First-principles data

Within r²SCAN, Al2 Cu1 Rh1 (331) (Fm-3m, No. 225) is found to have an E$_{vac}$ − E$_F$ of 4.61 eV.
The (112) surface of Mn3Al5 (I4/mmm) was studied in r²SCAN, where its E$_{vac}$ − E$_F$ equals 4.18 eV.
Dy1 Sb1 Zr1 (001) (I4/mmm, No. 139) was studied in r²SCAN, where its E$_{vac}$ − E$_F$ equals 2.47 eV.
Within r²SCAN, O2 Sb1 Sc2 (101) (I4/mmm, No. 139) is found to have an E$_{vac}$ − E$_F$ of 4.19 eV.
Within r²SCAN, the (111) surface of Y2NiZn (Fm-3m) (no spin) is found to have an E$_{vac}$ − E$_F$ of 3.11 eV.
Within r²SCAN, O2 Sc5 Tl2 (101) (P4/mmm, No. 123) is found to have an E$_{vac}$ − E$_F$ of 3.41 eV.
Within r²SCAN, In1 Ni3 Sb2 Y3 (100) (Imm2, No. 44) (no spin) is found to have an E$_{vac}$ − E$_F$ of 3.51 eV.
Within r²SCAN, Sc1 Sn1 Te1 (111) (P4/nmm, No. 129) is found to have an E$_{vac}$ − E$_F$ of 4.15 eV.
Within r²SCAN+D4, Ta1 W6 (21-37) (R-3m, No. 166) is found to have an E$_{vac}$ − E$_F$ of 4.24 eV.
Within r²SCAN+rVV10, the (10-14) surface of 3R-CaSi2 (R-3m) is found to have an E$_{vac}$ − E$_F$ of 3.32 eV.
Within r²SCAN, Ge1 Ni2 (30-32) (P-62m, No. 189) (no spin) is found to have an E$_{vac}$ − E$_F$ of 4.73 eV.
Ba1 F1 Sr1 (102) (P4/nmm, No. 129) was studied in r²SCAN, where its E$_{vac}$ − E$_F$ equals 2.47 eV.
Ba1 Pd2 Sb2 (103) (P4/nmm, No. 129) was studied in r²SCAN, where its E$_{vac}$ − E$_F$ equals 3.67 eV.
Within r²SCAN+rVV10, the (31-3) surface of NaAgSe2 (C2/m) is found to have an E$_{vac}$ − E$_F$ of 4.45 eV.
Within r²SCAN+rVV10, Na1 Se2 Ta1 (0001) (P6$_3$/mmc, No. 194) is found to have an E$_{vac}$ − E$_F$ of 1.99 eV.
Within r²SCAN, Al1 Cs1 Ge1 Sn4 (112) (I-4m2, No. 119) is found to have an E$_{vac}$ − E$_F$ of 3.89 eV.
Mo2 Ti1 (10-12) (P-3m1, No. 164) was studied in r²SCAN+rVV10, where its E$_{vac}$ − E$_F$ equals 3.90 eV.
Within r²SCAN, Ge1 Sc5 Se5 (010) (C2/m, No. 12) is found to have an E$_{vac}$ − E$_F$ of 3.82 eV.
Within r²SCAN, Co1 Zn3 (21-30) (P6$_3$/mmc, No. 194) is found to have an E$_{vac}$ − E$_F$ of 4.40 eV.
K1 Mo4 O6 (110) (P4/mbm, No. 127) was studied in r²SCAN, where its E$_{vac}$ − E$_F$ equals 2.56 eV.
Within r²SCAN+D4, Nb1 P4 Si2 (0001) (R3m, No. 160) is found to have an E$_{vac}$ − E$_F$ of 5.59 eV.
Within r²SCAN+rVV10, the (001) surface of Hf3C (Immm) is found to have an E$_{vac}$ − E$_F$ of 3.34 eV.
L12 Pt$_3$Ga (110) was studied in r²SCAN, where its E$_{vac}$ − E$_F$ equals 5.05 eV.
Within PBEsol, Ru2 Sb1 Sc1 (331) (Fm-3m, No. 225) is found to have an E$_{vac}$ − E$_F$ of 3.85 eV.